| crystal | symmetry | case | functional | result |
|---|---|---|---|---|
| Cd2Mg2SeTe3 | P3m1 | +1.5% shear deformation between [1-100] and [11-20] | HISS+SOC | calculated Eg^dir 2.052 eV |
| HfV3C4 | Pmm2 | - | vdW-DF-C09 | calculated bandgap 0.00 eV |
| GaPS2Se2 | C2 | - | r2SCAN | min. optical phonon freq. at Γ (imag. as negative) 61.27 cm-1; relative permittivity εr (electronic contribution, averaged over directions) 5.745; long-wavelength refractive index n∞ averaged over polarisation directions 2.397 |
| Hf2C | P-3m1 | lattice parameters set to Ta2C values | r2SCAN | average DOS within approximately ±0.2 eV of the Fermi level 0.486 states/eV per atom; mean carrier speed at the Fermi energy 3.890 10⁵ m/s |